the reaction Ta(NH3)Cl4* → Ta(NH3)Cl3* + Cl* on N-terminated ε-TaN(10-11) / r2SCAN+rVV10//rev-vdW-DF2 (remark: the same calculation in rev-vdW-DF2 missed its lab check; the saddle is mainly another motion than the bond's breaking) / E_a from the adsorbed reactant: 0.11 eV
boron-doped wurtzite Al0.75Sc0.25N (8.33% of cation sites), uniform switching path through layered-hexagonal, (0001) film, ε_biax = 0%, one quasirandom Al32Sc12B4N48 cell / r²SCAN / switched charge density along c divided by two (P_s): 122.4 μC/cm2
H-terminated Si(100)-(2×1) (one H per dimer atom), etch step (*Si)2(*SiH)Si(OH) + H2O(g) → (*Si)(*SiH)Si(OH)2 + *SiH (H2O breaking the Si-Si back bond), 1.18 nm² supercell / r2SCAN+rVV10 (remark: its k-points omit Γ, so the gap may be too wide) / pre-reaction highest occupied energy level of the slab with respect to vacuum: -5.13 eV / lowest unoccupied level of the slab relative to the vacuum level before reaction: -3.48 eV
the first transition state in the aqueous cleavage of the Si-H bond of Si(BH3⁻)(SiH3)(OH)-H (a cluster model of silicon with boron) by OH⁻, 3 further explicit waters, etchant at 1 mol/L, associative path; at this point: Si-O forms / B3LYP-D4/C-PCM (remark: continuum solvation is poor at so high a charge) / distance between the central Si and the leaving H: 1.496 Å / unsigned wavenumber of the imaginary mode: 75 cm-1 / length of the forming Si–O bond: 2.240 Å / angle of the bond being formed to the leaving-group bond: 77 °
hydroxylated (101) face of α-cristobalite (SiO2) bearing 4.9 Q³ silanols per nm², etch step (*O)3SiBr + HF(g) → (*O)3SiF + HBr(g) (HF replacing Br), 1.63 nm² supercell / rev-vdW-DF2//r2SCAN+rVV10 (remark: r2SCAN+rVV10 missed its lab check on barriers) / activation barrier relative to the adsorbed reactants: 1.52 eV / E_TS (relative to separated reactants): 1.01 eV / energy barrier for the back reaction from the adsorbed product complex: 1.80 eV
gaseous MnF4, name: manganese tetrafluoride / ωB97X-D3(BJ) / zero-point vibrational energy (ZPVE): 0.248 eV / lowest vibrational frequency in the harmonic approximation: 94 cm-1 / highest harmonic vibrational frequency: 819 cm-1
bare Co(0001), reaction HfCl4 → HfCl3* + Cl* at a full inhibitor layer of ethanol (bound by EtOH → C2H5O* + ½ H2; 5.4 per nm²), less one molecule per cell,, 1.47 nm² cell, gas at 10 Pa / transition-state theory on optB88-vdW//r2SCAN+rVV10 (remark: not checked against measurements; from a constrained structure, not a true saddle; the inhibitors move aside, over an unknown barrier; the reference layer relaxed to a lower form; the top may be a constrained point on the way into the layer; with estimated vibrations) / log10 of the forward rate constant from the adsorbed state (s⁻¹) at 250 °C: 8.6
GaSb, Ti interstitial (Ti_i) / DD-RSH-CAM (remark: a lower state may be missing; a further charge may be stable; this method missed its lab check) / lowest stable net charge: 0.00 e